cubic CuIrZr<sub>2</sub> (Fm-3m) by r2SCAN meta-GGA -> plasma energy ħω_p 4.61 eV, root-mean-square Fermi velocity 4.33 ×10⁵ m/s, ρλ 10.8 ×10⁻¹⁶ Ω m²
cubic Ni<sub>2</sub>CuO<sub>4</sub> (Fd-3m) by r2SCAN+U -> plasma energy ħω_p 2.20 eV, root-mean-square Fermi velocity 1.66 ×10⁵ m/s, ρλ 18.7 ×10⁻¹⁶ Ω m², spin polarization P of the electric current 100 %
orthorhombic Al<sub>6</sub>Mn<sub>6</sub>Y (Imm2) by r2SCAN meta-GGA -> plasma energy ħω_p 1.76 eV, root-mean-square Fermi velocity 1.97 ×10⁵ m/s, ρλ 35.2 ×10⁻¹⁶ Ω m², ħω_p,min 1.65 eV, largest principal value of ω<sub>p</sub> 1.92 eV, ρλ along the most favorable axis 29.4 ×10⁻¹⁶ Ω m²
LaPtCuSi2 (I-4m2) by r2SCAN meta-GGA -> plasma energy ħω_p 5.14 eV, root-mean-square Fermi velocity 7.01 ×10⁵ m/s, ρλ 13.3 ×10⁻¹⁶ Ω m², ħω_p,min 4.67 eV, largest principal value of ω<sub>p</sub> 5.97 eV, ρλ along the most favorable axis 9.93 ×10⁻¹⁶ Ω m²
V4ZnC2Sb (P-6m2) by r2SCAN meta-GGA -> plasma energy ħω_p 2.18 eV, root-mean-square Fermi velocity 2.24 ×10⁵ m/s, ρλ 25.7 ×10⁻¹⁶ Ω m², ħω_p,min 1.67 eV, largest principal value of ω<sub>p</sub> 2.40 eV, ρλ along the most favorable axis 21.8 ×10⁻¹⁶ Ω m²
orthorhombic Ir<sub>6</sub>MnCr<sub>5</sub> (Immm) by r2SCAN meta-GGA -> plasma energy ħω_p 4.13 eV, root-mean-square Fermi velocity 2.72 ×10⁵ m/s, ρλ 8.94 ×10⁻¹⁶ Ω m², ħω_p,min 3.65 eV, largest principal value of ω<sub>p</sub> 4.82 eV, ρλ along the most favorable axis 7.02 ×10⁻¹⁶ Ω m²
hexagonal Ru<sub>3</sub>CeB<sub>2</sub> (P6/mmm) by r2SCAN meta-GGA -> plasma energy ħω_p 3.94 eV, root-mean-square Fermi velocity 3.65 ×10⁵ m/s, ρλ 12.5 ×10⁻¹⁶ Ω m², ħω_p,min 3.21 eV, largest principal value of ω<sub>p</sub> 5.09 eV, ρλ along the most favorable axis 8.04 ×10⁻¹⁶ Ω m²
AgAuO2 (I4122) by r2SCAN meta-GGA -> plasma energy ħω_p 0.81 eV, root-mean-square Fermi velocity 1.73 ×10⁵ m/s, ρλ 146 ×10⁻¹⁶ Ω m², ħω_p,min 0.74 eV, largest principal value of ω<sub>p</sub> 0.84 eV, ρλ along the most favorable axis 146 ×10⁻¹⁶ Ω m²
monoclinic Ru<sub>2</sub>La<sub>3</sub>Ge<sub>4</sub> (C2/m) by r2SCAN meta-GGA -> plasma energy ħω_p 2.49 eV, root-mean-square Fermi velocity 3.18 ×10⁵ m/s, ρλ 27.1 ×10⁻¹⁶ Ω m², ħω_p,min 1.74 eV, largest principal value of ω<sub>p</sub> 2.81 eV, ρλ along the most favorable axis 21.3 ×10⁻¹⁶ Ω m²
tetragonal Zn<sub>5</sub>Cu<sub>2</sub>Pd (I4/mmm) by r2SCAN meta-GGA -> plasma energy ħω_p 8.04 eV, root-mean-square Fermi velocity 11.3 ×10⁵ m/s, ρλ 8.88 ×10⁻¹⁶ Ω m², ħω_p,min 7.33 eV, largest principal value of ω<sub>p</sub> 8.37 eV, ρλ along the most favorable axis 8.40 ×10⁻¹⁶ Ω m²
Ba4SrMg5 (P4/mmm) by r2SCAN meta-GGA -> plasma energy ħω_p 3.50 eV, root-mean-square Fermi velocity 4.99 ×10⁵ m/s, ρλ 21.6 ×10⁻¹⁶ Ω m², ħω_p,min 3.15 eV, largest principal value of ω<sub>p</sub> 3.66 eV, ρλ along the most favorable axis 18.5 ×10⁻¹⁶ Ω m²
Y5ScRh6 (Cmmm) by r2SCAN meta-GGA -> plasma energy ħω_p 4.43 eV, root-mean-square Fermi velocity 5.83 ×10⁵ m/s, ρλ 15.8 ×10⁻¹⁶ Ω m², ħω_p,min 4.21 eV, largest principal value of ω<sub>p</sub> 4.56 eV, ρλ along the most favorable axis 15.1 ×10⁻¹⁶ Ω m²
Ba2MgAu3Ga4 (P-4m2) by r2SCAN meta-GGA -> plasma energy ħω_p 4.36 eV, root-mean-square Fermi velocity 5.49 ×10⁵ m/s, ρλ 15.2 ×10⁻¹⁶ Ω m², ħω_p,min 3.69 eV, largest principal value of ω<sub>p</sub> 4.66 eV, ρλ along the most favorable axis 12.5 ×10⁻¹⁶ Ω m²
monoclinic TaLa<sub>2</sub>S<sub>6</sub> (P2<sub>1</sub>/c) by r2SCAN meta-GGA -> plasma energy ħω_p 1.62 eV, root-mean-square Fermi velocity 2.32 ×10⁵ m/s, ρλ 45.7 ×10⁻¹⁶ Ω m², ħω_p,min 1.08 eV, largest principal value of ω<sub>p</sub> 2.33 eV, ρλ along the most favorable axis 22.8 ×10⁻¹⁶ Ω m²
monoclinic Y<sub>4</sub>CNSe<sub>2</sub> (P2/m) by r2SCAN meta-GGA -> plasma energy ħω_p 3.62 eV, root-mean-square Fermi velocity 6.15 ×10⁵ m/s, ρλ 24.1 ×10⁻¹⁶ Ω m², ħω_p,min 2.93 eV, largest principal value of ω<sub>p</sub> 3.98 eV, ρλ along the most favorable axis 20.7 ×10⁻¹⁶ Ω m²
hexagonal Al<sub>3</sub>RhZr<sub>3</sub>Si<sub>2</sub> (P-62m) by r2SCAN meta-GGA -> plasma energy ħω_p 2.56 eV, root-mean-square Fermi velocity 2.81 ×10⁵ m/s, ρλ 25.7 ×10⁻¹⁶ Ω m², ħω_p,min 1.69 eV, largest principal value of ω<sub>p</sub> 2.90 eV, ρλ along the most favorable axis 21.0 ×10⁻¹⁶ Ω m²
cubic PdLi<sub>2</sub>Sb (F-43m) by r2SCAN meta-GGA -> plasma energy ħω_p 6.06 eV, root-mean-square Fermi velocity 8.52 ×10⁵ m/s, ρλ 11.7 ×10⁻¹⁶ Ω m²
tetragonal IrNiZr<sub>4</sub> (I422) by r2SCAN meta-GGA -> plasma energy ħω_p 3.08 eV, root-mean-square Fermi velocity 2.45 ×10⁵ m/s, ρλ 13.7 ×10⁻¹⁶ Ω m², ħω_p,min 2.86 eV, largest principal value of ω<sub>p</sub> 3.19 eV, ρλ along the most favorable axis 12.7 ×10⁻¹⁶ Ω m²
rhombohedral Tc<sub>3</sub>Sc<sub>3</sub>Pa (R3m) by r2SCAN meta-GGA -> plasma energy ħω_p 3.40 eV, root-mean-square Fermi velocity 3.05 ×10⁵ m/s, ρλ 14.4 ×10⁻¹⁶ Ω m², ħω_p,min 3.26 eV, largest principal value of ω<sub>p</sub> 3.47 eV, ρλ along the most favorable axis 13.8 ×10⁻¹⁶ Ω m²
tetragonal SnTiSc (P4/nmm) by r2SCAN meta-GGA -> plasma energy ħω_p 2.19 eV, root-mean-square Fermi velocity 2.47 ×10⁵ m/s, ρλ 28.6 ×10⁻¹⁶ Ω m², ħω_p,min 1.21 eV, largest principal value of ω<sub>p</sub> 2.55 eV, ρλ along the most favorable axis 21.9 ×10⁻¹⁶ Ω m²
monoclinic Al<sub>9</sub>Cu<sub>3</sub>Y<sub>2</sub> (C2/c) by r2SCAN meta-GGA -> plasma energy ħω_p 2.60 eV, root-mean-square Fermi velocity 3.54 ×10⁵ m/s, ρλ 28.1 ×10⁻¹⁶ Ω m², ħω_p,min 2.39 eV, largest principal value of ω<sub>p</sub> 2.82 eV, ρλ along the most favorable axis 24.5 ×10⁻¹⁶ Ω m²
tetragonal AlMgBa<sub>6</sub> (I4/mmm) by r2SCAN meta-GGA -> plasma energy ħω_p 1.22 eV, root-mean-square Fermi velocity 2.28 ×10⁵ m/s, ρλ 82.1 ×10⁻¹⁶ Ω m², ħω_p,min 0.59 eV, largest principal value of ω<sub>p</sub> 1.43 eV, ρλ along the most favorable axis 61.2 ×10⁻¹⁶ Ω m²
rhombohedral Sc<sub>2</sub>Y<sub>3</sub> (R-3m) by r2SCAN meta-GGA -> plasma energy ħω_p 2.19 eV, root-mean-square Fermi velocity 2.24 ×10⁵ m/s, ρλ 24.6 ×10⁻¹⁶ Ω m², ħω_p,min 1.31 eV, largest principal value of ω<sub>p</sub> 2.52 eV, ρλ along the most favorable axis 18.8 ×10⁻¹⁶ Ω m²
orthorhombic Nb<sub>2</sub>Ta<sub>3</sub>B<sub>6</sub> (Cmmm) by r2SCAN meta-GGA -> plasma energy ħω_p 5.15 eV, root-mean-square Fermi velocity 6.50 ×10⁵ m/s, ρλ 12.7 ×10⁻¹⁶ Ω m², ħω_p,min 4.90 eV, largest principal value of ω<sub>p</sub> 5.42 eV, ρλ along the most favorable axis 11.4 ×10⁻¹⁶ Ω m²